[RPBE ΔSCF on r2SCAN+rVV10 geometries] clean Rh(111), surface Rh atom (bonded to 9 Rh, and to Cl and Si of the adsorbate; 0.1 Å above the adsorbate-free surface's top heavy atom) beside the adsorbed product of the step SiCl4 → SiCl3* + Cl*, coverage 1.01 per nm² (remark: its lab check passed, but had no case like this; the product may have lower forms): Rh 3d5/2 BE (vs. EF, one-point calibration to experiment) = 306.92 eV, Rh 3d5/2 chemical shift referenced to the substrate's own Rh 3d5/2 line = -0.30 eV